Calculated properties

rhombohedral antimony (#166), substitutional Fe, 1 in 32 / HSE06 hybrid DFT / N(E) within ~0.4 eV of EF: 0.163 states/eV per atom
ScRuIn, (10-10) film, about 11 Å thick (on the ordered crystal's own axes) / HSE06 hybrid DFT / calculated bandgap: 0.00 eV
magnesium yttrium copper phosphide MgYCuP2 (#156), (11-20)-oriented surface, 12.0 Å film / WC / E_vac − E_CBM: 3.08 eV
zirconium iron antimonide Zr5FeSb3 (#193), Mn replacing Fe, 1 in 4 / PBEsol+DMFT / largest persistent d-electron local moment in the paramagnet: 1.304 μ_B / maximum instantaneous local moment of a d shell: 2.294 μ_B
ordered Ni2Ge0.5Si0.5(100) surface (#31), 5.6 Å film / DFT-LDA / N(E) within ~0.2 eV of EF: 0.667 states/eV per atom
6R-TaS2 (R3m), Li substituting for Ta (site 2 of 2), 1 in 8 / rev-vdW-DF2 / N(E) within ~0.4 eV of EF: 0.456 states/eV per atom
cesium zinc indium chloride CsZnInCl6 (#149) / BEEF-vdW / average electron effective mass: 0.65 m₀
ordered In0.5Ga0.5Se (#187), Sn replacing Ga (next to 1 In and 3 Se), 1 in 12 / r2SCAN+D3(BJ) / substitution energy: 1.41 eV
LaAu4AgGa2 intermetallic (#166), (11-20)-oriented surface, 11.1 Å film / HSE06 hybrid DFT / calculated bandgap: 0.00 eV
Y2Al intermetallic (#62), (001)-oriented surface, 18.7 Å film / r2SCAN meta-GGA / calculated bandgap: 0.00 eV
lithium lanthanum germanide LiLaGe2 (#62), (001)-oriented surface, 5.4 Å film / r2SCAN meta-GGA / calculated Eg (direct): 0.311 eV
calcium zirconium phosphide CaZrP2 (#160), (11-20)-oriented surface, 7.6 Å film / DFT-LDA (remark: doubtful: it includes the strain energy of another functional's geometry) / surface energy σ: 1.24 J/m2